{"compound": "bare Mo(110)", "system": "surface Mo atom (bonded to 10 Mo, and to C and Hf of the adsorbate; level with the adsorbate-free surface's top heavy atom; one of 2 alike) beside intact adsorbed HfCp2Me2, coverage 0.89 per nm²", "method": "RPBE ΔSCF on r2SCAN+rVV10 geometries", "remark": "its lab check passed, but had no case like this; partly dissociated, with a bond stretched by over 18%; at best metastable, as a reacted form is lower", "molybdenum 3d5/2 electron binding energy below the Fermi level after calibration against a single experimental peak [eV]": 227.60, "ΔBE(Mo 3d5/2) vs. the substrate peak [eV]": -0.30}